Simulation summary

Mo<sub>2</sub>ZrTiSi<sub>2</sub> (space group I4mm, no. 107) was studied in N12, where its formation energy equals -0.74 eV atom⁻¹.
Within GGA-PBEsol, Ag4CuAu3As4 (space group I-42m) is found to have a DOS within ~0.4 eV of E<sub>F</sub> of 0.361 states/eV per atom, an elastic tensor component C<sub>11</sub> of 115.9 GPa, an elastic tensor component C<sub>12</sub> of 89.79 GPa, an elastic tensor component C<sub>13</sub> of 99.42 GPa, an elastic tensor component C<sub>33</sub> of 176.7 GPa and an elastic tensor component C<sub>44</sub> of -14.86 GPa.
Within HSEsol, GaInSe<sub>3</sub> (space group Cc, no. 9) is found to have a computed energy gap of 1.76 eV.
Within PET-OMat-S (machine-learned potential), Cu<sub>2</sub>PS<sub>4</sub> (space group I-42m, no. 121) is found to have a bulk elastic modulus of 44 GPa.
ordered Ge<sub>0.5</sub>Si<sub>1.5</sub>C<sub>3</sub> (space group Cm, no. 8) (pressure: 15 GPa) was studied in r²SCAN, where its a-axis lattice constant equals 16.45 Å, its b equals 2.759 Å, its c-axis lattice parameter equals 4.171 Å, its calculated density equals 4.142 g/cm^3, its mean nearest-neighbour distance equals 1.685 Å and its minimum first-shell distance around Si equals 1.806 Å.
Within GGA-PBEsol, SnHgPb<sub>2</sub>S<sub>4</sub> (space group Pmm2, no. 25) (remark: without LO-TO splitting) is found to have a top zone-centre optical mode of 231 cm⁻¹.
Cu<sub>3</sub>Zr<sub>2</sub> (space group P4/nmm, no. 129) was studied in MACE-MPA-0 (machine-learned potential) (remark: without LO-TO splitting), where its top zone-centre optical mode equals 181 cm⁻¹.
Within r²SCAN, CaAg<sub>2</sub>O<sub>4</sub> (space group I4<sub>1</sub>/a, no. 88) is found to have a computed energy gap of 1.33 eV.
1T-VSe2 (space group P-3m1) (+3% shear strain between [1-100] and [11-20]) was studied in LDA, where its net spin moment equals 0.04 μB per atom.
HfSnSSe3 (space group P3m1) (at 1.5 GPa) was studied in optB88-vdW, where its computed energy gap equals 0.41 eV.
Cu2InBSe4 (space group I-4) was studied in GW (G0W0@r2SCAN), where its computed min. direct gap equals 1.292 eV.
Na<sub>2</sub>GeMoN<sub>4</sub> (space group I-4, no. 82) (ε_[001] = -1.6%, uniaxial) was studied in GGA-PBEsol, where its ε<sub>s</sub> equals 13.4.
Within WC, tantalum(III) nitride (space group I4<sub>1</sub>md, no. 109) (ε<sub>biax</sub> = +2.4% in the (001) plane) is found to have a computed min. direct gap of 0.623 eV.
LaYV2O8 (space group I-4m2) was studied in LDA, where its formation energy equals -3.34 eV atom⁻¹.
Within HSE, La2CuGe (space group Fm-3m) is found to have an elastic tensor component C<sub>44</sub> of 27.70 GPa, a ν (Hill average) of 0.308, a polycrystalline longitudinal elastic wave velocity v<sub>l</sub> of 3.754 km/s, a polycrystalline transverse sound velocity of 1.976 km/s and a Debye temperature derived from elastic moduli of 223.0 K.
Within r2SCAN-L, Al<sub>2</sub>Ga<sub>3</sub>N<sub>2</sub>Sb<sub>3</sub> (space group R3m, no. 160) is found to have a formation energy of 0.08 eV atom⁻¹.
Z-phase CrTaN was studied in HSE (remark: without LO-TO splitting), where its top zone-centre optical mode equals 614 cm⁻¹.
Within HISS, InTlS (space group Cmcm, no. 63) is found to have an atomic volume of 28.4 Å^3/atom.
Within r²SCAN, CuZn<sub>2</sub>CoMg<sub>2</sub> (space group C2/m, no. 12) (remark: without LO-TO splitting) is found to have a top zone-centre optical mode of 314 cm⁻¹.
Within PET-OMAD-S (machine-learned potential), InAlBP3 (space group Pmn21) is found to have a formation energy of -0.21 eV atom⁻¹.
Within AK13, CdSrK<sub>2</sub>Cl<sub>6</sub> (space group Fm-3m, no. 225) is found to have a CBM effective mass of 0.74 m_e.
CaLiRbTe<sub>2</sub> (space group I-4m2, no. 119) was studied in GGA-PBEsol, where its elastic tensor component C<sub>13</sub> equals 8.09 GPa, its elastic tensor component C<sub>33</sub> equals 25.28 GPa, its elastic tensor component C<sub>44</sub> equals 2.10 GPa and its ν (Hill average) equals 0.340.
GaAl<sub>3</sub>P<sub>2</sub>Bi<sub>2</sub> (space group R3m, no. 160) (ε<sub>biax</sub> = -0.75% in the (0001) plane) was studied in r2SCAN+SOC, where its computed energy gap equals 0.00 eV.
Within LDA, PbBa<sub>2</sub>Ge (space group C2, no. 5) is found to have a DOS within ~0.4 eV of E<sub>F</sub> of 0.484 states/eV per atom.
Within optB88-vdW, ScBaTe<sub>3</sub> (space group C2/m, no. 12) (remark: doubtful: it relaxed to a cell whose proportions differ from the given one's by over 8%) is found to have a hole conductivity effective mass (directional harmonic mean) of 0.653 m_e.
Within HSE, MoLaN<sub>3</sub> (space group Cmcm, no. 63) (remark: without LO-TO splitting) is found to have a top zone-centre optical mode of 969 cm⁻¹.
Cu2CdHfS2Se2 (space group Fmm2) was studied in r²SCAN, where its frequency of the lowest Γ-point optical mode (negative values denote imaginary frequencies) equals 49.70 cm⁻¹.
Within r²SCAN, Zn<sub>4</sub>CdBeS<sub>2</sub>TeSe<sub>3</sub> (space group P1, no. 1) is found to have an average distance d<sub>avg</sub> from Cd to the 4 nearest atoms of 2.589 Å.
Within GGA-PBEsol, YPdAs (space group P63mc) is found to have an atomic volume of 19.3 Å^3/atom.
Ag<sub>2</sub>AuNi (space group R3m, no. 160) was studied in MACE-MPA-0 (machine-learned potential), where its atomic volume equals 16.4 Å^3/atom.
Within r²SCAN, Rb<sub>2</sub>Cs<sub>2</sub>OAt<sub>2</sub> (space group I4/mmm, no. 139) (remark: without LO-TO splitting) is found to have a top zone-centre optical mode of 247 cm⁻¹.
Within GGA-PBEsol, SnIn<sub>2</sub>CdO<sub>6</sub> (space group R3, no. 146) (ε = +3% along [1-100], all other strain components zero) (remark: without LO-TO splitting) is found to have a top zone-centre optical mode of 571 cm⁻¹.